## ordered Hf$_{0.5}$Zr$_{0.5}$O$_2$ (Cmmm, No. 65), Ca$_\text{Hf}$ center
HSE06 results
remark: the host's gap may be too narrow
(+/2-) CTL above the VBM: 0.68 eV
(+/2-) CTL below the CBM: 4.68 eV

## α-Ga$_2$O$_3$:F (R-3c) with F_O on 2.08% of O sites, 1.3×10²¹ cm⁻³, periodic array of neutral dopants, at the undoped r2SCAN lattice, no spin-orbit coupling
TASK on r²SCAN geometries results
remark: not checked against measurements
Fermi energy measured from the bottom of the conduction band: 1.202 eV